Simulation summary

r²SCAN+rVV10 run on CaRuO3 (No. 62), (001) slab, slab thickness = 10.6 Å finished: WF = 4.27 eV